Calculated properties

Task: estimate the HSE result for AlGa2P2Sb(0 1 0) surface in Cm (t_film = 6.0 Å).
Answer: surface energy σ 0.77 J/m2

Q: What does r²SCAN give for 6R-calcium disilicide(11-20) surface (t_film = 7.7 Å)?
A: The surface energy σ is 0.99 J/m2.

Task: estimate the r²SCAN result for AlIn2F6(0 1 0) surface in C2/m (t_film = 10.8 Å).
Answer: surface energy σ 0.27 J/m2

Task: estimate the r²SCAN result for the (110) surface of FeNiZn2 in P4/mmm (3.7 Å film).
Answer: surface energy σ 1.75 J/m2

Q: What does DFT-LDA give for Ga2PAs(0001) surface in R-3m (t_film = 13.0 Å)?
A: The surface energy σ is 1.51 J/m2.

Q: What does r²SCAN give for CoPTe(0 1 0) surface in Pca2_1 (t_film = 11.6 Å)?
A: The surface energy σ is 0.62 J/m2.

Task: estimate the PET-OMAD-S (machine-learned potential) result for SnPdRh2(1 0 0) surface in I4/mmm (t_film = 8.1 Å).
Answer: surface energy σ 1.75 J/m2

Q: What does GGA-PBEsol give for Ga2Ni3Mn(10-10) surface in P-3m1 (t_film = 3.5 Å)?
A: The surface energy σ is 1.97 J/m2.